First-principles data

An O atom (bonded to 1 In and 2 Ga at 1.86 to 2.25 Å) in amorphous oxide with a metal composition of In:Ga:Zn = 1:2:1 (quenched structure 7, no defects) was studied in r2SCAN (remark: such values missed their lab check; a learned potential made the glass), where its ¹⁷O NMR quadrupolar coupling parameter C_Q equals 5.66 MHz and its η (EFG) equals 0.51.
Within RPBE on rescaled r2SCAN geometries, cleavage fracture on a (100) plane decorated with Ru_Cu substitutional defects in cubic Cu (space group Fm-3m) (Ru areal density 3.92 nm⁻², i.e. 1 per 4 in-plane primitive cells, uncharged cell, interlayer spacing 1.79 Å at the cut) (remark: not checked against measurements; may be of another magnetic state) is found to have a relaxed W$_{sep}$ (total for the two surfaces) of 2.89 J/m^2.
Within HSE06 ΔSCF on r2SCAN+rVV10 geometries, a B atom (bonded to 3 F, and to O of the surface) of intact adsorbed BF3 on pristine monoclinic HfO$_2$(-111) (at a coverage of 0.76/nm²) (remark: not checked against measurements) is found to have a B 1s CLS relative to B coordinated to 3 F in an isolated BF$_3$ molecule of -3.69 eV.
Within HSE06, a Ga vacancy neighboring a substitutional Sn impurity at the Ga site in GaN (charge +1, spin 3/2, about Cs symmetry, nucleus: Ga with 4 N at 1.93 to 1.94 Å, 1.94 Å from the atom with the most spin, mean of 2 alike) (remark: the ground state is unsure; the isotropic part lacks core polarization) is found to have an isotropic hf interaction constant a of ⁶⁹Ga of -33.1 MHz and a b(⁶⁹Ga) (axial hf term, A∥ = a + 2b) of 1.24 MHz.
inward migration of nitrogen at the Si/Ti-terminated (210) surface of TiSi (axes b < c < a, 1.0 N atoms/nm², from its most stable site up to 2.15 Å deep to that 2.15 to 4.3 Å deep) was studied in RPBE on rescaled rev-vdW-DF2 geometries (remark: not checked against measurements), where its overall activation barrier E$_a$ (not ZPE-corrected) equals 1.36 eV.
Within ωB97M-V//ωB97X-D3(BJ), the gas-phase dissociative ionization e⁻ + NbCl4(NHtBu) → NbCl4⁺ + NHtBu + 2 e⁻ (remark: not checked against measurements) is found to have a thermochemical threshold at 0 K of 10.48 eV.
the aqueous oxidation of the Si-H bond of Si-H at a corner of a ten-atom cage cut from silicon and capped with H, as on a (111) face (a cluster model of silicon) by H2SO5 (3 extra explicit H2O, preassociated etchant at 1 mol/L, concerted oxidation) was studied in ωB97M-V/SMD//B3LYP-D4 (remark: this method missed its lab check; the change with temperature is unreliable; B3LYP-D4 and ωB97M-V disagree, so the saddle may be misplaced; probably too high, as this functional overestimates saddles with a long O-O bond), where its ΔG‡ at 80 °C (maximum rise in G from the reactants or any prior minimum) equals 146.4 kJ mol⁻¹, its decadic logarithm of the Eyring–Polanyi rate per bond in s⁻¹ at 80 °C with the pre-formed etchant complex at 1 mol dm⁻³ equals -8.8, its ΔG‡ at 130 °C (maximum rise in G from the reactants or any prior minimum) equals 155.1 kJ mol⁻¹ and its decadic logarithm of the Eyring–Polanyi rate per bond in s⁻¹ at 130 °C with the pre-formed etchant complex at 1 mol dm⁻³ equals -7.2.
Within RPBE//rev-vdW-DF2, the cleavage of one I atom from adsorbed SiBr$_2$I to form SiBr$_2$* and I* on the Sc/Si termination of ScSi(010) (axes chosen so that c < a < b) (remark: not checked against measurements) is found to have an energy change of the surface reaction, each species adsorbed on its own of -1.28 eV.
Within LAK with a full core hole on r2SCAN geometries, an O atom (neighbours Zn at 1.98 Å (which has 4 O), Zn at 2.04 Å (4 O), In at 2.18 Å (5 O), In at 2.26 Å (5 O); 2.41 Å from the defect) at an O vacancy (charge +2; the missing O was bonded to 2 In and 1 Zn; nearest metals Zn at 2.2 Å, In at 2.6 Å, In at 2.6 Å, Zn at 2.9 Å and In at 3.1 Å) in amorphous oxide with a metal composition of In:Ga:Zn = 3:1:2 (spectrum broadened by 1 eV, photon energies calibrated using the experimental ZnO peak) (remark: not checked against measurements; a learned potential made the glass) is found to have a σ$_{peak}$ (O K-edge absorption, 1st of 2 peaks) of 1.17 Mb and a X-ray absorption cross-section σ at the 2nd of 2 O K-edge peaks of 0.45 Mb.
Vacancy-mediated migration of In in cubic AlOs (space group Pm-3m) (substitutional on the Al site, paired with an Al vacancy, chemical potentials limited by the elemental phases or spontaneous vacancy formation, competing compounds neglected) was studied in r2SCAN (remark: this method missed its lab check; an upper bound; diffusion in real samples may be far faster), where its Q with thermal equilibrium vacancies (Os-rich limit) equals 5.97 eV and its Q with thermal equilibrium vacancies (Al-rich limit) equals 6.85 eV.
Within r2SCAN, C on O's site with added H near the interface of amorphous SiO$_2$ on amorphous InGaZnO$_4$ (model 2) (depth in a-InGaZnO$_4$ = 6.6 Å, relative to interface 1) (remark: one site in one model; one charge is only metastable; the glass itself may hold the carrier; a nearby site is lower; a lower state of another sort isn't counted; includes a wider rearrangement of the stack; its depth differs with its charge; the same calculation in HSE06 missed its lab check) is found to have an ε(+3/+2) − E$_{VBM}$, a-InGaZnO$_4$ of -0.97 eV.
Within RPBE//rev-vdW-DF2, MoH2Cp2 adsorbed on Si-terminated tetragonal MoSi2(112) precovered with 4.8 CH3 per nm² (slab area 1.65 × 10⁻¹⁴ cm² per cell) (remark: the same calculation in rev-vdW-DF2 missed its lab check on clean surfaces; an adsorbed state may be short-lived; it binds differently on the clean surface) is found to have a change in adsorption energy relative to the clean surface (positive = weaker binding) of 0.39 eV.
Within r2SCAN+rVV10, a surface O atom (bonded to Si, and to Ga of the adsorbate; accepting an H bond from O; 0.4 Å below the adsorbate-free surface's top heavy atom) beside the adsorbed product of the step O-GaEt2* + O3 → O-GaEt(CH2CH2-OOOH)* (earlier: GaEt3 binds at O-H and loses Et as C2H6) on silanol-terminated SiO$_2$ (α-cristobalite, (101) face) with 4.9 single ≡Si–OH sites per nm² (at a coverage of 0.61/nm²) (remark: the product may have lower forms) is found to have an oxygen–silicon bond length of 1.60 angstrom, an O–Ga(ads) bond length of 1.89 angstrom and a H···acceptor distance of the hydrogen bond accepted from O of 1.73 angstrom.
A substitutional Y impurity at the Zr site neighboring a substitutional N impurity at the O site in monoclinic O$_2$Zr (charge +1, spin 1/2, on the O site with 3 Zr at a mean 2.09 Å, about C1 symmetry, nucleus: Zr with 7 O at 2.07 to 2.32 Å, 3.19 Å from the atom with the most spin) was studied in PBEsol on HSE06 geometries (remark: the isotropic part lacks core polarization), where its Zr-91 spin-dipolar hyperfine constant A$_{dip}$ (A∥ = A$_{iso}$ + 2A_dip) equals -2.26 MHz.
gaseous Si(NMe2)4 (name: tetrakis(dimethylamino)silane) was studied in G0W0@ωB97X-D3(BJ)//ωB97X-D3(BJ), where its BE of occupied level 1 (levels counted from the highest, degeneracies grouped) equals 8.0 eV, its BE of occupied level 2 (levels counted from the highest, degeneracies grouped) equals 8.4 eV, its BE of occupied level 3 (levels counted from the highest, degeneracies grouped) equals 8.7 eV, its BE of occupied level 4 (levels counted from the highest, degeneracies grouped) equals 12.1 eV, its BE of occupied level 5 (levels counted from the highest, degeneracies grouped) equals 12.8 eV and its BE of occupied level 6 (levels counted from the highest, degeneracies grouped) equals 13.6 eV.
A surface Al atom (bonded to 3 N, and to W of the adsorbate; 0.1 Å above the adsorbate-free surface's top heavy atom) beside reacted W(CO)6 (split into C6O5W (on Al and N) and O (on Al)) on bare, unpassivated (10-10) AlN (at a coverage of 1.08/nm²) was studied in r2SCAN ΔSCF on r2SCAN+rVV10 geometries (remark: its lab check passed, but had no case like this; its calibration, in a metal, may not carry over; other products may be lower), where its E$_B$(Al 2p3/2) (adsorbate-free surface E$_{vac}$ = 0, calibrated to one experimental line) equals 78.66 eV.
A Ga atom (with a share of the trapped electrons; neighbours O at 1.86, 1.87 and 1.99 Å; nearest metal In at 2.64 Å; 4.09 Å from the defect) at interstitial H (charge -1; as a hydroxyl; nearest metals In at 2.5 Å, Ga at 2.6 Å, In at 2.6 Å, In at 2.7 Å and In at 3.3 Å) in amorphous In-Ga oxide (In:Ga = 2:1) was studied in r2SCAN (remark: not checked against measurements; a learned potential made the glass; metals trap two of the electrons, and in HSE06 such forms are almost never as stable as charge +1; without the cell's charged background, about 0.2 eV higher per unit of positive charge; with the core hole its sign may differ), where its initial-state Ga 1s binding energy relative to the average for gallium in the defect-free film equals -0.31 eV and its defect-induced initial-state shift in the Ga 1s binding energy of the same atom equals -0.13 eV.
The recoil ejection of AlCl from the surface of (100) surface of aluminum, initially bare, with 3.1 chlorine atoms added per square nanometer (kick along the outward normal to the group fragment of 1 Al and 1 Cl as a whole, which has 1 Al-Al and 2 Al-Cl bonds to the surface and whose Al lies 1.87 Å below the highest atom, 1.27 nm² cell at 0 K, one trajectory after a recoil of 5.009 eV) was studied in r2SCAN molecular dynamics, where its magnetic moment within the fragment of 1 Al and 1 Cl's atomic spheres (at 14.4 fs) equals 0.00 μB, its magnetic moment within the fragment of 1 Al and 1 Cl's atomic spheres (at 28.84 fs) equals 0.00 μB, its magnetic moment within the fragment of 1 Al and 1 Cl's atomic spheres (at 48.31 fs) equals 0.00 μB, its magnetic moment within the fragment of 1 Al and 1 Cl's atomic spheres (at 69.93 fs) equals 0.00 μB, its magnetic moment within the fragment of 1 Al and 1 Cl's atomic spheres (at 108.89 fs) equals 0.00 μB and its magnetic moment within the fragment of 1 Al and 1 Cl's atomic spheres (at 175.11 fs) equals 0.00 μB.
Within HSE06, Sc on Mg's site next to a vacancy of O in MgO (space group Fm-3m) (charge 0, spin 1/2, about C2v symmetry, nucleus: O with 5 Mg at 2.03 to 2.14 Å and 1 Sc at 2.21 Å, 2.21 Å from the atom with the most spin, mean of 2 alike) is found to have an isotropic ¹⁷O hyperfine constant A$_{iso}$ of -7.73 MHz, an A$_{dip}$(¹⁷O) (A∥ = A$_{iso}$ + 2A_dip) of -5.59 MHz, a ¹⁷O nuclear quadrupole coupling e²Qq/h of -0.74 MHz, a quadrupole asymmetry parameter of 0.30, an integrated spin magnetization in the atom's Voronoi volume of 0.045 electrons and a spin-up minus spin-down s occupation in the atom's PAW sphere of 0.001 electrons.
Within LC-ωPBE-D3(BJ)/SMD//B3LYP-D4 with no outer waters, the aqueous conversion of [Ce(C3H5O3)(H2O)7]²⁺ (tricapped trigonal prismatic, doublet, ligand bound by 1 alcohol OH and 1 carboxyl O, protonated at coordinated alcohol O) to [Ce(C3H5O3)(H2O)7]²⁺ (square antiprismatic, doublet, ligand bound by 1 carboxyl O, protonated at alcohol O) (ligand, in any protonation state: L-lactate) (remark: not checked against measurements) is found to have a ΔG°(25 °C) of 4.9 kJ mol⁻¹.
Within PBE0-D3(BJ)//ωB97X-D3(BJ), gas-phase ligand exchange between Nb(CH$_3$)$_3$Cl$_2$ and BH$_3$ to form NbH(CH$_3$)$_2$Cl$_2$ and BH$_2$CH$_3$ (remark: not checked against measurements) is found to have an enthalpy change of the reaction at 298 K of -27.8 kJ mol⁻¹.
Within DD-PBE0 on HSE06 geometries, a substitutional N impurity at the O site neighboring a substitutional N impurity at the O site in tetragonal GeO$_2$ (charge 0, spin 1, about C2h symmetry, nucleus: N with 3 Ge at 1.91 to 1.94 Å, part of the defect and with the most spin, mean of 2 alike) is found to have an isotropic part of the nitrogen-14 hyperfine tensor of 16.7 MHz, an axial part b of the ¹⁴N hyperfine interaction (A∥ = a$_{iso}$ + 2b) of 21.2 MHz, a quadrupolar coupling constant C$_Q$ for nitrogen-14 of 3.90 MHz and an integrated spin magnetization in the atom's Voronoi volume of 0.898 electrons.
Within binary-encounter-Bethe (BEB) theory on G0W0 levels//ωB97X-D3(BJ), gaseous TaF2(NH2) (name: amidodifluorotantalum) (remark: not checked against measurements) is found to have a total electron ionization cross section at 8 eV of 0.409 Å², a total electron ionization cross section at 10 eV of 1.11 Å², a total electron ionization cross section at 12 eV of 1.75 Å², a total electron ionization cross section at 15 eV of 2.67 Å², a total electron ionization cross section at 20 eV of 4.57 Å² and a total electron ionization cross section at 30 eV of 7.34 Å².
Within RPBE at r2SCAN's lattice, the H interstitial neighboring a substitutional B impurity at the C site in 3C-CSi (space group F-43m) (3C polytype, charge 0, C2v symmetry, local vibrational mode: the highest of 3, mainly a stretch of B-H) is found to have a mode frequency (harmonic) of 2496 cm⁻¹.
the Hf–N hydrolysis step in wet etching of surface-oxidized hafnium nitride by aqueous acid (H$_3$O⁺ on the HfF$_3$-NH$_2$ cluster) (reactants plus 3 explicit H2O, etchant conc. 1 M, hydrolysis route) was studied in ωB97M-V/SMD//B3LYP-D4 (remark: this method missed its lab check; includes the metal's uptake of water; the metal may hold too few waters), where its electronic energy change on forming the reactant complex from the isolated reactants equals -253.5 kJ mol⁻¹, its electronic energy of the transition state relative to the separated reactants (Hf-N breaks and H transfer) equals -205.0 kJ/mol and its electronic energy change from the isolated reactants to the product complex equals -254.2 kJ mol⁻¹.
As substituting for Sn in free-standing monolayer 1T-SnSe$_2$ was studied in rev-vdW-DF2 (remark: not checked against measurements), where its neutral defect formation energy (solid arsenic and α-tin references) equals 1.35 eV.
Within LAK on r2SCAN geometries, an O atom (bonded to 4 Zn; 3.64 Å from the defect) at an O vacancy holding two H (charge 0; as two H on metals; the missing O was bonded to 4 Zn; nearest metals Zn at 1.9 Å, Zn at 1.9 Å, Zn at 2.3 Å, Zn at 2.4 Å and Zn at 3.1 Å) in amorphous In-Zn-O with In:Zn = 1:5 (remark: such values missed their lab check; a learned potential made the glass) is found to have a ¹⁷O NMR quadrupolar coupling parameter C_Q of -2.56 MHz.
Within r2SCAN-D4//ωB97X-D3(BJ), an intermediate in the gas-phase ligand metathesis Rh(CH$_2$CHCH$_2$)$_3$ + Zn(C$_2$H$_5$)$_2$ → Rh(CH$_2$CHCH$_2$)$_2$(C$_2$H$_5$) + Zn(CH$_2$CHCH$_2$)(C$_2$H$_5$) (singlet state, off-pathway, with both old and new bonds present) (remark: not checked against measurements) is found to have a relative enthalpy ΔH at 298 K (isolated reactants taken as zero) of -3.0 kJ mol⁻¹.
Interstitial Ar diffusion in hexagonal NTa (space group P-62m) (argon substitutes for and ejects a lattice nitrogen atom during migration, bottleneck saddle for 3D percolation, 4 Ta and 6 N around Ar, host N pushed off the lattice sites) was studied in r2SCAN, where its lowest of the three local vibrational mode energies of Ar (host atoms fixed) equals 41 meV, its Ar vibrational energy ħω (middle of three modes, frozen host lattice) equals 49 meV and its ħω_max of the three Ar modes (fixed host) equals 57 meV.
an O dangling bond with one Ge backbond close to the interface of GeO$_2$ on Ge(110) (depth in a-GeO$_2$ = 1.6 Å, relative to interface 1) was studied in HSE06 (remark: one site in one model; one charge is only metastable; the defect moves or rebonds away from this site; a nearby site is lower; a lower state of another sort isn't counted; its rebonding leaves an atom further out short of a bond; this method missed its lab check; includes rebonding), where its mass-weighted distortion ΔQ (+1/0) equals 24.9 amu^½ Å.
the aqueous cleavage of the Si-N bond of SiF3-NHSiH3 (a cluster model of silicon nitride) by F⁻ (6 further explicit waters, etchant at 1 mol/L, associative path) was studied in PBE0-D3(BJ)/SMD//B3LYP-D4 (remark: this method missed its lab check; in ωB97M-V/SMD it lies below a neighboring minimum, so is no barrier from that side), where its ΔG$_{TS4}$ relative to the sum of the isolated reactants (transfer of 2 H, T = 25 °C) equals -14.5 kJ mol⁻¹.
A substitutional Se impurity at the O site in monoclinic Ga$_2$O$_3$ (charge +1, spin 1/2, on the O site with 3 Ga at a mean 1.91 Å, about C1 symmetry, nucleus: Ga with 3 O at 1.81 to 1.83 Å and 1 Se at 2.32 Å, 2.32 Å from the atom with the most spin) was studied in HSE06 (remark: this charge is never the stable one), where its C$_Q$(⁶⁹Ga) equals 37.4 MHz, its quadrupole asymmetry parameter equals 0.32, its integrated spin magnetization in the atom's Voronoi volume equals 0.001 electrons, its spin-up minus spin-down s occupation in the atom's PAW sphere equals -0.002 electrons, its atomic p spin population ρ$_p$ (PAW sphere) equals -0.004 electrons and its atomic d spin population ρ$_d$ (PAW sphere) equals 0.002 electrons.